Within DFT (r2SCAN), the (100) surface of K2PbPCl (space group Cmmm) (9.8 Å film) (remark: doubtful) is found to have a work function of 2.80 eV.
ordered PtS₀.₄Se₁.₆ (space group P1, triclinic) was studied in GFN1-xTB (tight binding), where its density of states within about 0.4 eV of the Fermi level equals 0.294 states/eV per atom.